Simulation summary

r²SCAN+D3(BJ) predicts that VHfS2Se2 (P2/m, no. 10) has an average volume per atom of 21.4 Å^3/atom.